DFT results

At the r2SCAN+rVV10 with HSE06 band edges level, Se on Te's site in BiGaTe in Cm (site 2a at 0.78 0 0.21, in the growth that favours it most) shows a defect formation energy of the 0 charge state for EF at the valence band edge of 0.07 eV.
At the r2SCAN level, a Co2 Ho1 Si2(103) slab in I4/mmm (outermost layer Co, subsurface Si) shows an electron work function of 4.19 eV.
According to r2SCAN with HSE06 band edges, a Zr_La center in orthorhombic perovskite LaTmO3 (in the growth that favours it most) has a defect formation energy of the +1 charge state for EF at the valence band edge of -2.82 eV, a defect formation energy of the 0 charge state for EF at the valence band edge of 2.12 eV, a defect formation energy of the -2 charge state for EF at the valence band edge of 12.61 eV and a defect formation energy of the -3 charge state for EF at the valence band edge of 18.34 eV.
According to r2SCAN, the (20-1) surface of NaTi5Se8 in C2/m (ending in half a plane of Na over Se) has an outward displacement of the outermost Na atoms relative to the slab centre of -0.82 Å.